First-principles data

1. a-InGaZnO4 obtained at a quenching rate of 270 K ps⁻¹, Zn atom (bonded to 4 O; 3.52 Å from the defect) at interstitial H (charge -1; as H on metal; nearest metals Zn at 1.6 Å, In at 1.9 Å, Zn at 2.9 Å, In at 3.1 Å and Ga at 3.2 Å): r2SCAN (remark: such values missed their lab check; a learned potential made the glass; usually not the lowest form at this charge) ⁶⁷Zn quadrupole coupling constant (C_Q) 12.1 MHz, electric field gradient asymmetry parameter 0.73